First-principles data

At the PBEsol level, GaAl4Sb5 (Cm) shows a mean atomic volume of 29.1 Å³ per atom. According to r2SCAN+D3(BJ)-ATM, cubic BAs (F-43m) (+1.5% uniaxial strain along [001]) has an energy relative to the unstrained structure of 2.542 meV/atom and a longitudinal stress in uniaxial tension (+) or compression (−) of 4.021 GPa. According to LDA, Pb₃S₃SeSn (R3m) has a bulk elastic modulus of 63 GPa. At the MS-B86bl level, CaSbSn₂ (P4/mmm) (-3% biaxial strain in the (001) plane) shows a mean atomic volume of 26.4 Å³ per atom.